bare Ru(0001), reaction HfCp(NMe2)3 → Hf(C5H5)(NMe2)2* + NMe2* (HfCp(NMe2)3 = (cyclopentadienyl)tris(dimethylamido)hafnium) at a full inhibitor layer of HCOOH (bound by HCOOH → CHO2* + ½ H2; 7.6 per nm²), less one molecule per cell,, 1.57 nm² cell, gas at 10 Pa; transition-state theory on optB88-vdW//r2SCAN+rVV10 (remark: not checked against measurements; an unconfirmed saddle; the inhibitors move aside, over an unknown barrier; with estimated vibrations); log10 of the surface reaction rate constant relative to the adsorbed state, k in s⁻¹, T = 250 °C -11.0
amorphous Si3N4 with surface densities of 4.3 NH2 and 4.3 NH per nm², reaction [C2F3O2]* + Ru(EtCp)2 → EtCp* + [C2F3O2]Ru(EtCp) (Ru(EtCp)2 = bis(ethylcyclopentadienyl)ruthenium) at a full inhibitor layer of CF3COOH (bound by CF3COOH + NH2* → C2O2F3* + NH3; 3.4 per nm²), 1.16 nm² supercell, gas pressure 10 Pa; transition-state theory on rev-vdW-DF2//r2SCAN+rVV10 (remark: not checked against measurements; a structure isn't fully relaxed; from a constrained structure, not a true saddle; its edge-sharing tetrahedra may be unusually reactive; one patch of a glass that a learned potential made; other bonds change too; the slab has a lower form; with estimated vibrations); log10 of the surface reaction rate constant relative to the adsorbed state, k in s⁻¹, T = 250 °C -41.3
methylated amorphous SiO2 (a model of SiOCH), with 2.8 Si-CH3 and 1.4 OH per nm², reaction O-H* + Hf(MeCp)2Me(OMe) → O-Hf(MeCp)2(OMe)* + CH4 (Hf(MeCp)2Me(OMe) = methoxo(methyl)bis(methylcyclopentadienyl)hafnium), 1.45 nm² cell, gas at 10 Pa; transition-state theory on ωB97M-V//r2SCAN+rVV10 (remark: r2SCAN+rVV10 missed its lab check on sticking probabilities; one patch of a glass that a learned potential made; the slab may have a lower form; with estimated vibrations); log10 of the surface reaction rate constant relative to the adsorbed state, k in s⁻¹, T = 250 °C 5.5
amorphous HfO2 with 6.7 OH/nm², reaction O-H* + Hf(NMe2)4 → O-Hf(NMe2)3* + HNMe2 (Hf(NMe2)4 = tetrakis(dimethylamido)hafnium) at a full inhibitor layer of butylphosphonic acid (bound by BuPO3H2 + OH* → PC4H10O3* + H2O; 3.3 per nm²), 1.19 nm² supercell, gas pressure 10 Pa; transition-state theory on optB88-vdW//r2SCAN+rVV10 (remark: not checked against measurements; from a constrained structure, not a true saddle; one patch of a glass that a learned potential made; with estimated vibrations); log10 of the surface reaction rate constant relative to the adsorbed state, k in s⁻¹, T = 250 °C -13.6
amorphous Al2O3 with 7.2 OH/nm², reaction [C5H5N]* + MoO2Cl2 → [C5H5N]·MoO2Cl2 at a full inhibitor layer of pyridine (bound by pyridine → pyridine*; 0.9 per nm²), 1.11 nm² supercell, gas pressure 10 Pa; transition-state theory on rev-vdW-DF2//r2SCAN+rVV10 (remark: not checked against measurements; one patch of a glass that a learned potential made; the slab has a lower form; with estimated vibrations); log10 of the surface reaction rate constant relative to the adsorbed state, k in s⁻¹, T = 400 °C 1.1
Si(100)-(2×1), with one H on each dimer atom, reaction SiH3(NSi2H6) → SiH3* + NSi2H6* (opening one of the surface's Si-Si bonds), 1.18 nm² cell, gas at 10 Pa; transition-state theory on ωB97M-V//r2SCAN+rVV10 (remark: r2SCAN+rVV10 missed its lab check on sticking probabilities; with estimated vibrations); log10 of the surface reaction rate constant relative to the adsorbed state, k in s⁻¹, T = 250 °C -7.0
hydroxylated monoclinic ZrO2 (-111) surface with a bridging OH density of 4.5 nm⁻², reaction O-H* + HfCl4 → O-HfCl3* + HCl at a full inhibitor layer of butylphosphonic acid (bound by BuPO3H2 + OH* → PC4H10O3* + H2O; 4.5 per nm²), 1.33 nm² supercell, gas pressure 10 Pa; transition-state theory on optB88-vdW//r2SCAN+rVV10 (remark: not checked against measurements; from a constrained structure, not a true saddle; the reference layer relaxed to a lower form; with estimated vibrations); log10 of the surface reaction rate constant relative to the adsorbed state, k in s⁻¹, T = 250 °C -33.8
clean W(110) surface, reaction [C7H5O]* + HfCp(NMe2)3 → NMe2* + [C7H5O]Hf(C5H5)(NMe2)2* (HfCp(NMe2)3 = (cyclopentadienyl)tris(dimethylamido)hafnium) at a full inhibitor layer of benzaldehyde (bound by benzaldehyde → C7H5O* + ½ H2; 2.0 per nm²), 1.48 nm² supercell, gas pressure 10 Pa; transition-state theory on optB88-vdW//r2SCAN+rVV10 (remark: not checked against measurements; with estimated vibrations); log10 of the surface reaction rate constant relative to the adsorbed state, k in s⁻¹, T = 250 °C -7.6
bare Cu(111), reaction SiH3(NiPr2) → C6H16NSi* + H* (by C-H scission; SiH3(NiPr2) = (diisopropylamino)silane) at a full inhibitor layer of butanethiol (bound by BuSH → C4H9S* + ½ H2; 6.1 per nm²), less one molecule per cell,, 1.48 nm² cell, gas at 10 Pa; transition-state theory on rev-vdW-DF2//r2SCAN+rVV10 (remark: not checked against measurements; with estimated vibrations); log10 of the surface reaction rate constant relative to the adsorbed state, k in s⁻¹, T = 250 °C -14.7
amorphous WO3 with 4.1 OH/nm² (model of the native oxide on W), reaction O-H* + Hf(NMe2)4 → O-Hf(NMe2)3* + HNMe2 (Hf(NMe2)4 = tetrakis(dimethylamido)hafnium) at a full inhibitor layer of bis(dimethylamino)dimethylsilane (bound by SiMe2(NMe2)2 + 2 H* → SiC4H13N* + C2H7N; 2.0 per nm²), less one molecule per cell,, 1.46 nm² supercell, gas pressure 10 Pa; transition-state theory on HSE06-D3(BJ)//r2SCAN+rVV10 (remark: not checked against measurements; from a constrained structure, not a true saddle; one patch of a glass that a learned potential made; the true top may be higher; with estimated vibrations); log10 of the surface reaction rate constant relative to the adsorbed state, k in s⁻¹, T = 250 °C 0.4
amorphous Ta2O5 with 4.7 OH/nm², reaction O-H* + MoO2Cl2 → O-MoOCl2(OH)* at a full inhibitor layer of aniline (bound by aniline + OH* → C6H6N* + H2O; 3.9 per nm²), less one molecule per cell,, 1.27 nm² supercell, gas pressure 10 Pa; transition-state theory on rev-vdW-DF2//r2SCAN+rVV10 (remark: not checked against measurements; an unconfirmed saddle; one patch of a glass that a learned potential made; the slab has a lower form; with estimated vibrations); log10 of the surface reaction rate constant relative to the adsorbed state, k in s⁻¹, T = 400 °C 5.2
pristine TiN(100), reaction Mo(PhEt)2 → Mo(PhEt)* + PhEt* (Mo(PhEt)2 = bis(ethylbenzene)molybdenum) at a full inhibitor layer of 3-hexyne (bound by hexyne → C6H9* + ½ H2; 2.8 per nm²), less one molecule per cell,, 1.78 nm² supercell, gas pressure 10 Pa; transition-state theory on rev-vdW-DF2//r2SCAN+rVV10 (remark: not checked against measurements; from a constrained structure, not a true saddle; the inhibitors move aside, over an unknown barrier; with estimated vibrations); log10 of the surface reaction rate constant relative to the adsorbed state, k in s⁻¹, T = 250 °C -3.5
bare Mo(110), reaction [C4H9S]* + SiH2(NEt2)2 → NEt2* + [C4H9S]SiH2(NEt2) (SiH2(NEt2)2 = bis(diethylamino)silane) at a full inhibitor layer of butanethiol (bound by BuSH → C4H9S* + ½ H2; 5.9 per nm²), less one molecule per cell,, 1.54 nm² cell, gas at 10 Pa; transition-state theory on rev-vdW-DF2//r2SCAN+rVV10 (remark: not checked against measurements; from a constrained structure, not a true saddle; with estimated vibrations); log10 of the surface reaction rate constant relative to the adsorbed state, k in s⁻¹, T = 250 °C -36.3
amorphous TiO2 with 4.1 OH/nm², reaction Ru(tmm)(CO)3 → Ru(tmm)(CO)2* + CO (Ru(tmm)(CO)3 = tricarbonyl(trimethylenemethane)ruthenium) at a full inhibitor layer of aniline (bound by aniline + OH* → C6H6N* + H2O; 2.7 per nm²), 1.46 nm² supercell, gas pressure 10 Pa; transition-state theory on optB88-vdW//r2SCAN+rVV10 (remark: not checked against measurements; from a constrained structure, not a true saddle; one patch of a glass that a learned potential made; with estimated vibrations); log10 of the surface reaction rate constant relative to the adsorbed state, k in s⁻¹, T = 250 °C -2.6
native cobalt oxide, modelled as wurtzite CoO(0001) with 5.7 bridging OH/nm², reaction [C5H7O2]* + Ru(EtCp)2 → EtCp* + [C5H7O2]Ru(EtCp)* (Ru(EtCp)2 = bis(ethylcyclopentadienyl)ruthenium) at a full inhibitor layer of acetylacetone (enol) (bound by Hacac + OH* → C5H7O2* + H2O; 2.8 per nm²), 1.40 nm² supercell, gas pressure 10 Pa; transition-state theory on HSE06-D3(BJ)//r2SCAN+rVV10 (remark: not checked against measurements; a structure isn't fully relaxed; from a constrained structure, not a true saddle; with estimated vibrations); log10 of the surface reaction rate constant relative to the adsorbed state, k in s⁻¹, T = 250 °C -54.6
bare cubic TaN(100), distorted, reaction MoO2Cl2 → MoOCl2* + O*, 1.54 nm² supercell, gas pressure 10 Pa; transition-state theory on optB88-vdW//r2SCAN+rVV10 (remark: r2SCAN+rVV10 missed its lab check on sticking probabilities; a higher saddle may lie on the way; its electronic state is in doubt; other bonds change too; the ideal slab's distortion is peculiar to this cell; the saddle may be that of another motion; with estimated vibrations); log10 of the surface reaction rate constant relative to the adsorbed state, k in s⁻¹, T = 250 °C 1.4
Si0.5Ge0.5(100)-(2×1) slab with one H adsorbed on each atom of the surface dimers, reaction Ge-H* + BuSH → Ge-SBu* + H2 (BuSH = butanethiol), 1.22 nm² supercell, gas pressure 10 Pa; transition-state theory on optB88-vdW//r2SCAN+rVV10 (remark: r2SCAN+rVV10 missed its lab check on sticking probabilities; one random arrangement of the alloy; with estimated vibrations); log10 of the surface reaction rate constant relative to the adsorbed state, k in s⁻¹, T = 250 °C -2.7